Simulation summary

* Zr6FeCo in Amm2: r²SCAN Curie Weiss temperature 275 K